Simulation summary

- Ga4Al3P6As in R3m, -0.5% equibiaxial strain in (10-10): GGA-PBEsol computed band gap 1.17 eV
- Ba3Mg2Cu2As4 in P-3m1: r²SCAN effective mass of electrons 0.66 m0
- MgBeMn2Te4 in Cm, +3% uniaxial strain along [010]: HSE net spin moment 0.00 μB/atom
- Ti4CrMoNi2 in P4/mmm: r²SCAN+rVV10 heat of formation -0.20 eV atom⁻¹
- Hg2Zn4S2Te3Se in Cm: GGA-PBEsol heat of formation -0.38 eV atom⁻¹
- Na2LiNiH6 in Fm-3m, at 3 GPa: v2-sregTM electronic density of states near the Fermi level (within about 0.2 eV) 0.258 states/eV per atom
- Ga2Al5As4Bi3 in R3m: HSE computed band gap 0.00 eV
- hafnium oxide in Pa-3: GW (G0W0 from PBEsol) computed band gap 5.46 eV; vs experiment: HfO2 (phase not stated): band gap = 5.8 eV (approximate)
- NbPdAg in I4mm: r²SCAN (remark: doubtful: the cell is unstable against strain in DFT) elastic tensor component C11 170.1 GPa, elastic tensor component C12 220.5 GPa, elastic tensor component C13 142.9 GPa, elastic tensor component C33 258.5 GPa, elastic tensor component C44 76.89 GPa
- O3-NaScO2, shear strain of +6.75% between the [0001] and [1-100] directions: HSE computed band gap 5.76 eV
- W4Ir3RhCo2 in C2: MACE-MPA-0 (machine-learned potential) heat of formation -0.12 eV atom⁻¹
- MoW6Al in R-3m: r²SCAN elastic tensor component C33 482.7 GPa, elastic tensor component C44 113.8 GPa, polycrystalline Poisson's ratio ν (Hill average) 0.311, aggregate compressional wave velocity VP 5.250 km/s, isotropic aggregate VS 2.752 km/s, elastic-constant Debye temperature TD 366.0 K
- ordered AlSe0.5S0.5 in P-6m2: r²SCAN+D3(BJ) computed band gap 1.57 eV
- Rh8Cu in I4/mmm: AM05 electronic density of states near the Fermi level (within about 0.2 eV) 1.703 states/eV per atom
- PbZnTe2 in I-42d: GW (G0W0 from r²SCAN) computed band gap 1.27 eV
- KBa2O6I in R-3, -0.8% axial strain in the [11-20] direction: vdW-DF-cx (remark: doubtful: the cells may differ in a second way, such as a distortion that only some of them made, so their differences needn't come from the stated change) computed Eg (direct) 3.314 eV